Relaxed structures from a DFT study of these cases:
- a Si vacancy with added 4 H near the interface of SiO2 on the polar faces of 4H-SiC
- a Si vacancy near the interface of SiO2 on the polar faces of 4H-SiC

They can include metastable forms and reference structures, such as a clean host or a free molecule. Learned potentials proposed many of the starting structures, and made any amorphous part.

A periodic cell (C91H12O63Si119, charge +3, net moment 1 μB), relaxed in r2SCAN:
285
Lattice="11.0972 0 0 -0.4268 11.089 0 -0.8096 0.6209 25.9901" pbc="T T T"
C 4.038 4.621 0.498
C 4.91 1.619 0.637
C 3.156 7.612 0.626
C 10.831 0.097 0.748
C 7.941 1.027 0.719
C 1.864 2.368 0.746
C 0.943 5.276 0.704
C 6.145 6.846 0.694
C 8.261 9.014 0.692
C 2.298 10.546 0.742
C 9.989 3.032 0.768
C 7.007 3.871 0.768
C 9.169 6.041 0.789
C 0.168 8.274 0.79
C 5.284 9.8 0.769
Si 3.602 2.886 1.226
Si 2.735 5.848 1.167
Si 6.566 2.16 1.343
Si 5.714 5.118 1.292
Si 4.859 8.075 1.33
Si 1.879 8.811 1.337
Si 7.007 10.309 1.261
Si 1.437 0.647 1.368
Si 0.575 3.557 1.379
Si 8.71 4.294 1.384
Si -0.246 6.587 1.436
Si 7.829 7.32 1.352
Si 9.961 9.491 1.371
Si 4.01 11.03 1.351
Si 9.61 1.348 1.487
C 2.723 5.826 3.118
C 1.444 0.652 3.249
C 6.571 2.131 3.227
C 3.595 2.881 3.154
C 5.703 5.093 3.189
C 7.856 7.3 3.228
C 4.856 8.055 3.212
C 1.881 8.79 3.225
C 7.011 10.294 3.182
C 4.011 11.018 3.232
C 9.578 1.371 3.322
C 0.592 3.592 3.253
C 8.71 4.338 3.254
C -0.246 6.554 3.279
C 9.978 9.505 3.251
Si 5.281 3.37 3.837
Si 2.314 4.108 3.815
Si 4.422 6.326 3.82
Si 1.474 7.061 3.849
Si 6.564 8.557 3.834
Si 6.143 0.412 3.857
Si 3.158 1.163 3.85
Si 0.185 1.878 3.915
Si 8.271 2.615 3.886
Si 10.417 4.826 3.888
Si 7.41 5.576 3.853
Si 9.556 7.794 3.889
Si 3.581 9.293 3.862
Si 0.594 10.014 3.876
Si 8.7 10.736 3.893
C 5.283 3.363 5.738
C 2.313 4.106 5.728
C 7.413 5.577 5.744
C 4.423 6.325 5.723
C 1.463 7.057 5.744
C 6.562 8.547 5.732
C 6.14 0.398 5.75
C 3.154 1.155 5.755
C 0.173 1.88 5.79
C 8.268 2.613 5.767
C 10.414 4.832 5.767
C 9.557 7.79 5.769
C 3.578 9.287 5.756
C 0.591 10.014 5.771
C 8.695 10.737 5.774
Si 1.453 0.651 6.402
Si 9.552 1.377 6.382
Si 6.556 2.12 6.374
Si 3.583 2.874 6.383
Si 0.612 3.61 6.379
Si 8.699 4.342 6.372
Si 5.7 5.091 6.358
Si 2.732 5.823 6.376
Si -0.244 6.559 6.372
Si 7.836 7.308 6.362
Si 4.855 8.048 6.367
Si 1.877 8.782 6.386
Si 9.982 9.515 6.398
Si 6.987 10.259 6.392
Si 4.006 11.009 6.387
C 5.693 5.095 8.245
C 7.83 7.314 8.241
C 1.444 0.654 8.298
C 9.546 1.374 8.259
C 6.546 2.112 8.259
C 3.579 2.87 8.288
C 0.612 3.611 8.263
C 8.699 4.34 8.253
C 2.724 5.822 8.276
C -0.246 6.565 8.252
C 4.851 8.047 8.265
C 1.869 8.784 8.279
C 9.976 9.519 8.288
C 6.981 10.263 8.287
C 3.998 11.007 8.287
Si 6.959 3.842 8.839
Si 9.129 6.094 8.829
Si 7.84 0.905 8.905
Si 4.849 1.637 8.938
Si 1.877 2.384 8.926
Si 10.007 3.089 8.851
Si 4 4.593 8.917
Si 1.021 5.328 8.909
Si 6.131 6.814 8.886
Si 3.146 7.547 8.902
Si 0.162 8.284 8.902
Si 8.26 9.027 8.903
Si 5.272 9.77 8.913
Si 2.296 10.508 8.918
Si -0.698 11.248 8.91
C 10.018 3.075 10.72
C 6.948 3.835 10.695
C 9.126 6.098 10.686
C 7.841 0.916 10.818
C 1.872 2.391 10.846
C 4 4.595 10.836
C 1.017 5.324 10.832
C 6.128 6.814 10.791
C 3.135 7.548 10.803
C 0.15 8.28 10.804
C 8.253 9.024 10.812
C 5.265 9.772 10.821
C 2.287 10.51 10.82
C -0.706 11.254 10.818
C 4.843 1.637 10.876
Si 8.695 4.332 11.111
Si 1.434 0.66 11.419
Si 9.544 1.406 11.446
Si 5.734 5.079 11.393
Si -0.293 6.54 11.392
Si 7.841 7.274 11.39
Si 4.849 8.046 11.431
Si 1.856 8.783 11.419
Si 9.967 9.524 11.397
Si 6.971 10.263 11.422
Si 6.566 2.152 11.453
Si 3.567 2.887 11.506
Si 0.569 3.604 11.454
Si 2.729 5.831 11.46
Si 3.985 10.986 11.483
C 8.712 4.297 12.84
C 1.427 0.664 13.309
C 5.783 5.067 13.281
C -0.315 6.509 13.321
C 7.908 7.18 13.309
C 4.657 7.991 13.291
C 1.818 8.788 13.307
C 9.962 9.533 13.304
C 7.007 10.485 13.262
C 6.574 2.179 13.394
C 0.532 3.61 13.438
C 2.743 5.84 13.388
C 3.969 10.977 13.42
C 9.546 1.427 13.463
C 3.543 2.908 13.49
H 7.112 7.834 13.684
Si 7.602 5.376 13.816
Si 9.56 7.787 13.784
Si 0.171 1.868 13.949
Si 8.31 2.849 13.9
Si 10.154 4.76 13.87
Si 4.538 6.286 13.939
Si 1.392 7.06 13.905
Si 0.572 10.026 13.893
Si 8.676 10.75 13.947
Si 6.102 0.441 13.988
Si 3.125 1.141 13.98
Si 5.309 3.409 13.979
Si 3.504 9.225 14.041
Si 2.217 4.18 14.065
C 8.685 4.368 15.173
H 1.186 7.161 15.363
O 6.03 0.442 15.607
O 2.898 1.006 15.624
O 5.495 3.627 15.613
O 4.838 6.197 15.574
O 9.54 7.911 15.568
O 0.6 10.158 15.567
O 8.652 10.464 15.594
O 0.363 1.601 15.737
O 1.962 4.472 15.686
O 3.289 8.968 15.667
H -0.694 7.817 16.011
O 7.003 8.468 15.975
Si 1.544 0.44 16.28
H 8.659 4.408 16.259
Si 8.45 9.055 16.325
H 6.6 7.686 16.37
H -0.351 1.781 16.476
Si 5.185 4.919 16.536
Si 6.242 0.794 17.149
Si 2.397 5.141 17.107
O 2.461 6.761 17.091
Si 3.101 8.257 17.125
O 7.541 1.771 17.263
O 3.876 4.58 17.419
O 4.939 1.548 17.749
O 6.269 5.316 17.67
O 10.091 1.779 17.816
O 4.585 8.228 17.765
O 8.993 8.992 17.816
O 6.114 10.475 17.907
O 1.162 11.468 17.88
O 2.097 9.1 18.088
O 1.488 4.597 18.329
Si 8.596 2.224 18.384
H -0.302 1.961 18.463
O 8.676 3.827 18.559
Si 5.599 9.125 18.648
O 8.981 6.524 18.732
Si 8.451 8.03 19.03
O 6.842 8.144 18.985
Si 1.478 10.284 19.007
Si 4.563 2.255 19.166
O 2.985 2.611 19.267
Si 5.866 5.091 19.277
O 5.48 3.534 19.46
Si 8.688 5.132 19.532
O 8.242 1.428 19.738
Si 1.884 3.723 19.653
H 4.81 5.996 19.718
O 0.056 9.989 19.7
O 4.855 9.564 19.988
O 0.489 3.005 20.135
O 7.21 5.319 20.156
O 2.506 10.666 20.201
O 4.966 1.17 20.281
O 9.036 8.596 20.399
O 9.801 4.898 20.664
Si 4.064 10.776 20.692
O 2.426 4.655 20.875
Si -0.992 9.701 20.908
Si 8.671 1.175 21.288
Si -0.523 3.618 21.295
O 9.282 11.019 21.346
O 9.503 2.503 21.709
O 1.035 6.698 21.753
O -0.204 9.043 22.146
O 7.336 0.941 22.179
Si 1.652 5.256 22.179
O 4.521 10.675 22.233
O 0.426 4.199 22.481
Si 0.193 7.623 22.786
Si 5.624 11.532 23.073
O 9.948 6.784 23.193
O 2.525 5.518 23.507
O 5.223 1.578 23.832
O 8.811 4.443 24.084
O 1.135 7.868 24.079
O 4.081 3.691 24.214
O 2.616 1.561 24.348
O 9.726 2.008 24.294
O 5.075 5.974 24.311
O 3.929 8.17 24.267
O 6.672 8.23 24.276
O 2.361 10.091 24.317
O 8.708 10.345 24.323
O 6.168 10.651 24.296
O -0.015 11.237 24.315
Si 9.56 5.859 24.45
Si 3.67 5.168 24.603
Si 4.059 2.195 24.74
Si 5.312 7.499 24.812
Si 2.434 8.543 24.767
Si 7.31 9.655 24.826
Si 1.485 11.303 24.885
Si 9.618 11.608 24.872
Si 8.773 3.102 25.031
O 7.418 2.124 25.321
O -0.129 5.676 25.285
O 8.531 6.748 25.354
H 0.971 3.001 25.64
H 6.23 4.477 25.663
H -0.663 8.847 25.685
H 4.442 10.428 25.665

A periodic cell (C91H12O63Si119, charge +2), relaxed in r2SCAN:
285
Lattice="11.0972 0 0 -0.4268 11.089 0 -0.8096 0.6209 25.9901" pbc="T T T"
C 4.043 4.622 0.502
C 4.912 1.62 0.641
C 3.156 7.611 0.634
C 7.938 1.026 0.732
C 0.952 5.286 0.723
C 6.141 6.849 0.7
C 8.258 9.013 0.699
C 2.298 10.544 0.749
C 10.83 0.098 0.754
C 1.865 2.367 0.751
C 9.992 3.036 0.776
C 7.012 3.875 0.774
C 9.162 6.051 0.812
C 0.164 8.274 0.798
C 5.284 9.8 0.776
Si 3.604 2.883 1.226
Si 2.733 5.838 1.165
Si 6.574 2.16 1.343
Si 5.719 5.116 1.292
Si 7.834 7.306 1.35
Si 4.86 8.071 1.332
Si 1.875 8.803 1.337
Si 7.012 10.306 1.263
Si 1.439 0.646 1.369
Si 0.584 3.563 1.375
Si 8.715 4.301 1.385
Si -0.246 6.57 1.429
Si 9.964 9.485 1.371
Si 4.012 11.027 1.353
Si 9.611 1.35 1.487
C 2.725 5.827 3.123
C 6.569 2.135 3.233
C 3.594 2.883 3.157
C 5.704 5.096 3.193
C 7.852 7.303 3.234
C 4.855 8.057 3.216
C 1.879 8.79 3.229
C 7.009 10.295 3.188
C 4.009 11.02 3.236
C 1.443 0.652 3.253
C 9.576 1.372 3.325
C 0.593 3.593 3.257
C 8.711 4.34 3.261
C -0.247 6.556 3.285
C 9.975 9.506 3.255
Si 3.158 1.163 3.846
Si 5.283 3.371 3.834
Si 2.314 4.109 3.812
Si 7.413 5.578 3.849
Si 4.423 6.325 3.816
Si 1.471 7.056 3.843
Si 6.567 8.555 3.83
Si 6.145 0.413 3.852
Si 0.184 1.879 3.911
Si 8.272 2.616 3.882
Si 10.419 4.828 3.885
Si 9.557 7.788 3.882
Si 3.581 9.291 3.856
Si 0.593 10.011 3.872
Si 8.7 10.735 3.889
C 5.282 3.365 5.742
C 2.312 4.109 5.731
C 7.413 5.579 5.747
C 4.424 6.326 5.726
C 1.463 7.058 5.747
C 6.561 8.548 5.735
C 6.139 0.401 5.751
C 3.152 1.159 5.756
C 0.17 1.882 5.792
C 8.267 2.615 5.77
C 10.414 4.833 5.77
C 9.556 7.791 5.771
C 3.577 9.289 5.757
C 0.59 10.015 5.773
C 8.694 10.739 5.776
Si 1.45 0.654 6.395
Si 9.549 1.378 6.377
Si 6.554 2.122 6.367
Si 3.581 2.878 6.377
Si 0.61 3.613 6.374
Si 8.698 4.344 6.367
Si 5.699 5.095 6.354
Si 2.732 5.827 6.371
Si -0.246 6.562 6.366
Si 7.836 7.31 6.357
Si 4.854 8.05 6.36
Si 1.876 8.784 6.379
Si 9.979 9.516 6.392
Si 6.985 10.261 6.384
Si 4.003 11.013 6.377
C 5.693 5.098 8.248
C 7.831 7.315 8.244
C 1.441 0.657 8.298
C 9.544 1.374 8.261
C 6.545 2.114 8.261
C 3.578 2.874 8.289
C 0.611 3.612 8.265
C 8.699 4.34 8.256
C 2.725 5.825 8.279
C -0.245 6.566 8.255
C 4.851 8.05 8.264
C 1.868 8.786 8.281
C 9.974 9.519 8.29
C 6.979 10.264 8.286
C 3.994 11.011 8.282
Si 10.006 3.089 8.847
Si 6.959 3.845 8.835
Si 9.13 6.095 8.827
Si 7.837 0.903 8.9
Si 4.846 1.64 8.929
Si 1.875 2.386 8.92
Si 4 4.596 8.913
Si 1.022 5.33 8.905
Si 6.131 6.818 8.883
Si 3.149 7.552 8.897
Si 0.161 8.286 8.897
Si 8.258 9.028 8.899
Si 5.266 9.776 8.9
Si 2.293 10.512 8.909
Si -0.701 11.249 8.905
C 10.017 3.071 10.721
C 6.949 3.837 10.696
C 9.129 6.095 10.688
C 7.833 0.914 10.822
C 1.87 2.392 10.846
C 4.002 4.6 10.837
C 1.022 5.324 10.835
C 6.129 6.821 10.795
C 3.138 7.556 10.807
C 0.149 8.28 10.805
C 8.248 9.023 10.815
C 5.253 9.784 10.802
C 2.28 10.516 10.815
C -0.711 11.253 10.819
C 4.838 1.643 10.872
Si 8.697 4.329 11.108
Si 1.428 0.662 11.414
Si 9.537 1.401 11.444
Si 6.561 2.154 11.449
Si 5.735 5.084 11.391
Si -0.289 6.538 11.389
Si 7.845 7.272 11.393
Si 4.859 8.067 11.433
Si 1.856 8.789 11.415
Si 9.962 9.523 11.394
Si 6.95 10.252 11.425
Si 3.564 2.892 11.5
Si 0.569 3.603 11.451
Si 2.736 5.839 11.459
Si 3.976 10.996 11.472
C 8.718 4.284 12.839
C 1.416 0.667 13.308
C 5.792 5.076 13.282
C -0.299 6.501 13.322
C 7.929 7.16 13.313
C 4.713 8.057 13.291
C 1.819 8.797 13.305
C 9.954 9.524 13.304
C 6.941 10.422 13.262
C 6.567 2.18 13.391
C 0.535 3.605 13.44
C 2.766 5.863 13.389
C 3.948 10.997 13.412
C 9.524 1.402 13.467
C 3.54 2.918 13.489
H 7.142 7.815 13.689
Si 7.616 5.367 13.814
Si 9.574 7.773 13.782
Si 0.155 1.861 13.946
Si 8.307 2.837 13.896
Si 10.161 4.752 13.867
Si 4.575 6.328 13.935
Si 1.404 7.068 13.9
Si 0.565 10.029 13.89
Si 8.631 10.71 13.941
Si 6.085 0.43 13.976
Si 3.111 1.154 13.975
Si 5.306 3.417 13.977
Si 3.517 9.243 14.032
Si 2.224 4.193 14.061
C 8.691 4.356 15.171
H 1.195 7.173 15.358
O 6.024 0.453 15.597
O 2.887 1.015 15.622
O 5.493 3.639 15.613
O 4.852 6.218 15.572
O 9.567 7.9 15.57
O 0.595 10.159 15.567
O 8.618 10.429 15.591
O 0.351 1.598 15.739
O 1.964 4.485 15.682
O 3.298 8.978 15.661
H -0.658 7.834 16
O 7.025 8.387 16.019
Si 1.536 0.442 16.279
H 8.664 4.397 16.258
Si 8.459 9.021 16.333
H 6.662 7.595 16.431
H -0.361 1.778 16.477
Si 5.189 4.935 16.53
Si 6.244 0.79 17.14
Si 2.4 5.155 17.102
O 2.463 6.774 17.086
Si 3.108 8.269 17.118
O 7.537 1.773 17.265
O 3.881 4.598 17.413
O 6.273 5.334 17.664
O 4.936 1.527 17.754
O 10.085 1.777 17.824
O 4.586 8.232 17.771
O 9.014 8.983 17.821
O 6.133 10.467 17.883
O 1.157 11.47 17.88
O 2.101 9.11 18.081
O 1.492 4.61 18.324
Si 8.59 2.22 18.391
H -0.308 1.966 18.469
O 8.671 3.824 18.566
Si 5.61 9.129 18.641
O 8.981 6.518 18.736
Si 8.461 8.027 19.037
O 6.851 8.148 18.99
Si 1.481 10.288 19.008
Si 4.563 2.256 19.161
O 2.987 2.624 19.252
Si 5.869 5.095 19.27
O 5.489 3.534 19.43
Si 8.688 5.127 19.541
Si 1.886 3.734 19.649
O 8.235 1.422 19.742
H 4.809 5.994 19.714
O 0.065 9.986 19.707
O 4.87 9.59 19.976
O 0.491 3.012 20.124
O 7.207 5.319 20.156
O 2.515 10.671 20.197
O 4.959 1.189 20.294
O 9.047 8.589 20.405
O 9.801 4.894 20.669
Si 4.072 10.787 20.697
O 2.43 4.662 20.869
Si -0.983 9.695 20.919
Si 8.673 1.169 21.294
Si -0.516 3.615 21.298
O 9.284 11.013 21.339
O 9.512 2.495 21.7
O 1.031 6.694 21.757
O 7.337 0.94 22.18
Si 1.659 5.258 22.185
O -0.196 9.036 22.153
O 4.532 10.675 22.233
O 0.441 4.188 22.476
Si 0.193 7.613 22.803
Si 5.628 11.535 23.087
O 9.95 6.778 23.203
O 2.538 5.519 23.502
O 5.219 1.586 23.824
O 8.82 4.441 24.083
O 1.142 7.86 24.085
O 4.074 3.69 24.214
O 2.62 1.554 24.35
O 9.728 2.01 24.295
O 5.076 5.976 24.312
O 3.926 8.169 24.27
O 6.659 8.242 24.271
O 2.352 10.086 24.318
O 8.705 10.351 24.324
O 6.172 10.66 24.307
O -0.017 11.241 24.319
Si 9.563 5.86 24.477
Si 3.674 5.168 24.616
Si 4.059 2.196 24.75
Si 5.311 7.5 24.823
Si 2.435 8.542 24.782
Si 7.31 9.654 24.839
Si 1.483 11.301 24.896
Si 9.616 11.612 24.883
Si 8.775 3.107 25.04
O 7.422 2.128 25.322
O -0.119 5.646 25.283
O 8.516 6.744 25.35
H 0.973 2.999 25.645
H 6.235 4.484 25.67
H -0.668 8.849 25.692
H 4.44 10.428 25.673

A periodic cell (C91H12O63Si119, charge +2), relaxed in r2SCAN:
285
Lattice="11.0972 0 0 -0.4268 11.089 0 -0.8096 0.6209 25.9901" pbc="T T T"
C 4.043 4.622 0.503
C 4.913 1.62 0.641
C 3.156 7.611 0.633
C 7.939 1.026 0.732
C 0.952 5.285 0.723
C 6.141 6.848 0.699
C 8.258 9.012 0.699
C 2.298 10.543 0.749
C 10.831 0.097 0.754
C 1.866 2.366 0.751
C 9.993 3.036 0.776
C 7.012 3.874 0.774
C 9.162 6.05 0.812
C 0.164 8.273 0.798
C 5.285 9.8 0.776
Si 3.605 2.883 1.226
Si 2.734 5.838 1.165
Si 6.575 2.16 1.343
Si 5.72 5.115 1.292
Si 7.835 7.306 1.35
Si 4.861 8.07 1.332
Si 1.876 8.803 1.337
Si 7.013 10.306 1.264
Si 1.439 0.646 1.369
Si 0.585 3.562 1.375
Si 8.716 4.301 1.385
Si -0.246 6.569 1.429
Si 9.964 9.484 1.371
Si 4.013 11.027 1.353
Si 9.612 1.349 1.487
C 2.726 5.827 3.123
C 6.569 2.135 3.233
C 3.595 2.882 3.157
C 5.704 5.096 3.193
C 7.852 7.303 3.234
C 4.855 8.056 3.216
C 1.88 8.79 3.229
C 7.009 10.295 3.188
C 4.01 11.02 3.236
C 1.444 0.652 3.253
C 9.577 1.372 3.325
C 0.594 3.592 3.257
C 8.711 4.339 3.26
C -0.246 6.555 3.285
C 9.976 9.505 3.255
Si 3.159 1.163 3.846
Si 5.284 3.371 3.834
Si 2.315 4.109 3.812
Si 7.414 5.577 3.848
Si 4.423 6.325 3.816
Si 1.471 7.056 3.843
Si 6.567 8.555 3.83
Si 6.145 0.412 3.852
Si 0.185 1.879 3.911
Si 8.273 2.616 3.882
Si 10.42 4.827 3.884
Si 9.557 7.788 3.881
Si 3.581 9.291 3.857
Si 0.593 10.011 3.871
Si 8.701 10.734 3.889
C 5.283 3.364 5.742
C 2.313 4.108 5.731
C 7.413 5.578 5.747
C 4.425 6.326 5.726
C 1.464 7.057 5.746
C 6.562 8.548 5.736
C 6.14 0.4 5.752
C 3.153 1.157 5.757
C 0.172 1.881 5.792
C 8.268 2.614 5.769
C 10.414 4.833 5.77
C 9.556 7.791 5.771
C 3.577 9.288 5.758
C 0.591 10.015 5.773
C 8.695 10.738 5.777
Si 1.451 0.653 6.395
Si 9.55 1.379 6.377
Si 6.555 2.122 6.367
Si 3.582 2.877 6.377
Si 0.611 3.612 6.373
Si 8.698 4.344 6.366
Si 5.699 5.094 6.353
Si 2.732 5.826 6.37
Si -0.245 6.562 6.365
Si 7.836 7.31 6.356
Si 4.854 8.05 6.361
Si 1.876 8.784 6.379
Si 9.98 9.516 6.391
Si 6.985 10.261 6.385
Si 4.005 11.011 6.379
C 5.693 5.096 8.247
C 7.831 7.315 8.242
C 1.444 0.655 8.299
C 9.546 1.375 8.26
C 6.546 2.114 8.26
C 3.579 2.871 8.29
C 0.612 3.612 8.264
C 8.699 4.34 8.255
C 2.725 5.824 8.278
C -0.245 6.566 8.253
C 4.851 8.049 8.266
C 1.869 8.785 8.28
C 9.975 9.52 8.289
C 6.981 10.264 8.287
C 3.997 11.008 8.287
Si 10.006 3.09 8.846
Si 6.959 3.844 8.834
Si 9.129 6.096 8.825
Si 7.839 0.906 8.899
Si 4.848 1.638 8.931
Si 1.877 2.385 8.92
Si 4 4.595 8.912
Si 1.021 5.33 8.903
Si 6.131 6.816 8.881
Si 3.147 7.55 8.897
Si 0.162 8.286 8.896
Si 8.259 9.028 8.897
Si 5.27 9.772 8.906
Si 2.296 10.51 8.911
Si -0.699 11.249 8.904
C 10.018 3.075 10.72
C 6.948 3.836 10.695
C 9.127 6.098 10.686
C 7.839 0.915 10.82
C 1.871 2.391 10.846
C 4 4.597 10.836
C 1.018 5.325 10.833
C 6.128 6.817 10.792
C 3.136 7.551 10.805
C 0.15 8.28 10.804
C 8.252 9.024 10.813
C 5.262 9.776 10.817
C 2.285 10.512 10.819
C -0.707 11.254 10.818
C 4.842 1.639 10.875
Si 8.696 4.332 11.107
Si 1.432 0.661 11.414
Si 9.542 1.406 11.44
Si 6.565 2.154 11.448
Si 0.569 3.604 11.449
Si 5.734 5.081 11.389
Si -0.292 6.54 11.387
Si 7.842 7.274 11.386
Si 4.851 8.052 11.426
Si 1.856 8.785 11.414
Si 9.965 9.524 11.392
Si 6.966 10.262 11.417
Si 3.566 2.889 11.5
Si 2.73 5.833 11.456
Si 3.983 10.99 11.477
C 8.713 4.294 12.838
C 1.424 0.665 13.309
C 5.785 5.07 13.281
C -0.311 6.507 13.321
C 7.913 7.176 13.309
C 4.668 8.007 13.291
C 1.818 8.791 13.307
C 9.96 9.531 13.303
C 6.992 10.473 13.261
C 6.572 2.18 13.393
C 0.533 3.61 13.438
C 2.749 5.847 13.389
C 3.964 10.983 13.419
C 9.54 1.421 13.465
C 3.543 2.911 13.49
H 7.12 7.83 13.683
Si 7.606 5.375 13.813
Si 9.563 7.783 13.778
Si 0.167 1.868 13.945
Si 8.309 2.847 13.896
Si 10.156 4.759 13.867
Si 4.545 6.295 13.935
Si 1.394 7.062 13.902
Si 0.57 10.027 13.89
Si 8.668 10.742 13.944
Si 6.098 0.443 13.983
Si 3.121 1.145 13.977
Si 5.309 3.412 13.976
Si 3.505 9.232 14.037
Si 2.219 4.184 14.062
C 8.687 4.366 15.171
H 1.187 7.166 15.361
O 6.032 0.445 15.604
O 2.895 1.008 15.624
O 5.495 3.631 15.612
O 4.843 6.204 15.572
O 9.548 7.905 15.567
O 0.598 10.158 15.567
O 8.644 10.453 15.593
O 0.361 1.6 15.74
O 1.963 4.475 15.685
O 3.293 8.974 15.666
H -0.681 7.82 16.001
O 7.011 8.447 15.988
Si 1.542 0.439 16.28
H 8.66 4.405 16.258
Si 8.457 9.044 16.326
H 6.62 7.658 16.381
H -0.352 1.781 16.475
Si 5.188 4.924 16.532
Si 6.244 0.793 17.147
Si 2.399 5.146 17.104
O 2.463 6.766 17.088
Si 3.104 8.262 17.122
O 7.541 1.772 17.267
O 3.879 4.588 17.417
O 4.938 1.541 17.75
O 6.271 5.323 17.667
O 10.091 1.78 17.825
O 4.587 8.23 17.766
O 9.002 8.987 17.816
O 6.121 10.473 17.9
O 1.162 11.465 17.881
O 2.1 9.102 18.089
O 1.491 4.604 18.327
Si 8.595 2.222 18.392
H -0.304 1.969 18.471
O 8.674 3.826 18.565
Si 5.603 9.127 18.646
O 8.981 6.522 18.735
Si 8.456 8.029 19.033
O 6.847 8.146 18.985
Si 1.48 10.284 19.011
Si 4.562 2.256 19.164
O 2.986 2.619 19.26
Si 5.868 5.092 19.274
O 5.485 3.533 19.447
Si 8.69 5.13 19.539
O 8.24 1.424 19.742
Si 1.886 3.73 19.654
H 4.811 5.995 19.714
O 0.061 9.986 19.705
O 4.859 9.573 19.983
O 0.49 3.01 20.13
O 7.209 5.32 20.156
O 2.512 10.667 20.202
O 4.963 1.177 20.284
O 9.039 8.595 20.4
O 9.803 4.896 20.667
Si 4.069 10.78 20.699
O 2.429 4.661 20.872
Si -0.986 9.696 20.918
Si 8.673 1.172 21.295
Si -0.517 3.618 21.301
O 9.286 11.017 21.342
O 9.509 2.5 21.703
O 1.032 6.694 21.757
O 7.336 0.941 22.179
Si 1.659 5.258 22.187
O -0.201 9.035 22.15
O 4.531 10.676 22.234
O 0.439 4.191 22.479
Si 0.191 7.614 22.802
Si 5.628 11.536 23.088
O 9.949 6.778 23.203
O 2.538 5.521 23.504
O 5.219 1.587 23.824
O 8.82 4.441 24.083
O 1.14 7.862 24.084
O 4.073 3.69 24.214
O 2.62 1.554 24.35
O 9.729 2.01 24.295
O 5.076 5.975 24.312
O 3.925 8.168 24.27
O 6.659 8.243 24.271
O 2.354 10.086 24.318
O 8.705 10.351 24.324
O 6.172 10.66 24.306
O -0.016 11.24 24.319
Si 9.563 5.86 24.477
Si 3.674 5.168 24.617
Si 4.059 2.196 24.75
Si 5.311 7.5 24.823
Si 2.435 8.542 24.781
Si 7.311 9.654 24.839
Si 1.483 11.3 24.896
Si 9.616 11.612 24.883
Si 8.776 3.106 25.04
O 7.423 2.128 25.322
O -0.118 5.647 25.283
O 8.516 6.744 25.35
H 0.974 2.998 25.645
H 6.235 4.483 25.67
H -0.667 8.849 25.692
H 4.441 10.428 25.673
